{"formula": "GeO2 on (110) germanium", "case": "mean line of the regular Ge atoms inside the Ge in a stack", "xc": "r2SCAN ΔSCF on HSE06 geometries", "remark": "one small model of the interface", "difference of the Ge 2p binding energy from that of gaseous GeH4 (the solid's counted from the valence band maximum of Ge, and the gas's from the vacuum level) [eV]": -7.45}
{"formula": "pseudomorphic Ge on Si(001)", "case": "mean line of the regular Ge atoms inside the Ge in a stack", "xc": "r2SCAN ΔSCF on HSE06 geometries", "remark": "one small model of the interface", "difference of the Ge 2p binding energy from that of gaseous GeH4 (the solid's counted from the valence band maximum of Ge, and the gas's from the vacuum level) [eV]": -7.19}
{"formula": "HfO2 on (001) germanium", "case": "mean line of the regular Ge atoms inside the Ge in a stack", "xc": "PBEsol ΔSCF on HSE06 geometries", "remark": "one small model of the interface", "difference of the Ge 2p binding energy from that of gaseous GeH4 (the solid's counted from the valence band maximum of Ge, and the gas's from the vacuum level) [eV]": -7.19}
{"formula": "SiO2 on relaxed Si0.75Ge0.25(001)", "case": "mean line of the regular Ge atoms inside the Si0.75Ge0.25 in a stack", "xc": "HSE06 ΔSCF", "remark": "one small model of the interface; the alloy is an ordered stand-in", "difference of the Ge 2p binding energy from that of gaseous GeH4 (the solid's counted from the valence band maximum of Si0.75Ge0.25, and the gas's from the vacuum level) [eV]": -7.95}
{"formula": "Al2O3 on (001) germanium", "case": "mean line of the regular Ge atoms inside the Ge in a stack", "xc": "HSE06 ΔSCF", "remark": "one small model of the interface", "difference of the Ge 2p binding energy from that of gaseous GeH4 (the solid's counted from the valence band maximum of Ge, and the gas's from the vacuum level) [eV]": -7.52}